First-principles data

Crystal, Space group, System, Functional, Theoretical min. direct gap [eV], Elastic strain energy [meV atom⁻¹], Average in-plane stress (tensile positive) [GPa]
RbAlPH, P63mc, under biaxial strain of +3% in the (0001) plane, HSE06, 3.273, 13.06, 3.080